DFT results

crystal; case; method; remark; result
amorphous InGaZnO4 of low density (5.53 g/cm³); O atom (bonded to 1 In, 1 Ga and 2 Zn at 1.89 to 2.17 Å), defect-free, quenched sample 3; LAK on r2SCAN geometries; "such values missed their lab check; a learned potential made the glass"; NQCC C_Q for ¹⁷O 2.39 MHz
OH-terminated α-cristobalite SiO2(101) with 4.9 OH nm⁻² as single silanols; "reaction O-GaMe2* + NH2 → O-GaMe(CH2)* + NH3 (hydrogen abstraction by a radical; following O-H* + GaMe3 → O-GaMe2* + CH4; the grafted Ga is bonded to one O and one OH of the surface), lateral cell size 1.63 nm²"; r2SCAN+rVV10; no other adsorption site was searched; ΔZPE_ads (pre-reaction state) 0.09 eV
Σ5 (210)[001] symmetric tilt grain boundary in bcc Mo; -; r²SCAN; this method missed its lab check; "EGB 2.16 J/m²; Vxs/A 0.24 Å"
amorphous HfO2 film surface with an areal OH density of 6.7/nm²; "reaction [C5H7O2]* + Hf(MeCp)2Me(OMe) → Me* + [C5H7O2]Hf(MeCp)2(OMe)* (Hf(MeCp)2Me(OMe) = methoxo(methyl)bis(methylcyclopentadienyl)hafnium) at a full inhibitor layer of acetylacetone (enol) (bound by Hacac + OH* → C5H7O2* + H2O; 3.3 per nm²), surface cell area 1.19 nm², p = 10 Pa"; transition-state theory on rev-vdW-DF2//r2SCAN+rVV10; "not checked against measurements; a product has no bond to the surface, and might desorb; an unconfirmed saddle; one patch of a glass that a learned potential made; with estimated vibrations"; base-10 logarithm of the reverse rate coefficient in s⁻¹ at 250 °C -0.9
cyclo[C(CH3)CH2CH2CH2CH] adsorbed on Ru(0001); -; rev-vdW-DF2; -; "shortest C–Ru bond length between adsorbate and surface 2.19 Å; shortest H–Ru bond length between adsorbate and surface 2.00 Å; d_max(C-C) within the adsorbate 1.53 Å; r(C–H) within the adsorbate 1.14 Å"
p(2×2) asymmetric-dimer structure of clean Si(100); reaction SiH3Me → SiH2Me* + H* (SiH3Me = methylsilane), slab cell with a surface area of 1.18 nm²; r2SCAN+rVV10; "this method missed its lab check on barriers; a lower path may exist"; "activation barrier relative to the adsorbed state 0.29 eV; ETS relative to the separated reactants -0.32 eV"